Computed values

Crystal  Symmetry  System  Method  Remark  Magnetic moment [μB per atom]  experiment
monoclinic Fe3PtNi2  C2/m  +3% equibiaxial strain in (001)  WC  -  1.64  -
triclinic Na4CuPdF8  P-1  -1.6% equibiaxial strain in (100)  vdW-DF-cx  -  0.07  -
hexagonal MnFeAs  P-62m  -1% equibiaxial strain in (0001)  PBEsol  -  1.38  -
Sr2GdMn3O8  P4/mmm  -  PBE+U  -  1.36  -
rhombohedral EuSrAsI  R3m  +2.25% [1-100]/[0001] shear strain  WC  -  1.75  -
monoclinic FeCoB2  P2_1/m  -  LDA  -  0.25  -
VPtTe4  P2/m  +6.75% shear strain between [100] and [010]  r2SCAN+rVV10  -  0.29  -
tetragonal Co6PdGaN2  P4/mmm  -  PBEsol  -  0.67  -
hexagonal MoVS2Se2  P-6m2  using the MoReS2Se2 cell parameters  LDA  -  0.06  -
rhombohedral ReCl6 (rhenium hexachloride)  R-3  -1% uniaxial deformation along [0001]  LDA  -  0.00  -
cubic CoTi2O4  Fd-3m  -  MS2  -  0.14  -
orthorhombic Cr3Hf2ZrN6  Amm2  at a pressure of 12 GPa  WC  -  0.63  -
Fe3Si  Fm-3m  -  RPBE  -  1.27  saturation moment per atom 1.15 μB (D0_3, polycrystal, 300 K, MPMS magnetometry)
orthorhombic LiFeSbO4  Pnma  -  rSCAN  not the ground state  0.60  -
Pb2FeTaO6  Pmm2  +2% biaxial strain in the (010) plane  PBEsol  not the ground state  0.45  -
cubic MnCoAgSn  F-43m  +0.8% uniaxial deformation along [111]  LDA  -  0.97  -
rhombohedral CrTiCN  R3m  -  PBE  -  0.42  -
monoclinic PtNi3  C2/m  +1% uniaxial deformation along [010]  PBE  -  0.56  unstrained Ni0.75Pt0.25 (alloy): saturation moment per atom 0.44 μB
Rb2KCrF6  Fm-3m  -  PBE+U  -  0.30  -
monoclinic Cr2OF5  C2  -  PBE+U  -  0.62  -
Ni  Fm-3m  -  rSCAN  -  0.68  saturation moment per atom 0.6 μB (fcc)
tetragonal CuCo3PtNi3  P-4m2  -  WC  -  0.90  -
triclinic Sr6Co3NiO12  P1  -  PBE+U  -  0.32  -
orthorhombic TiV2NbO8  Cmm2  -  BLYP  -  0.25  -